Computed values

PET-OMat-S (machine-learned potential) gives Cd12S9TeSe2 (space group P31m, no. 157) a v_t (polycrystal) of 1.839 km/s and a θ_D^el of 203.9 K.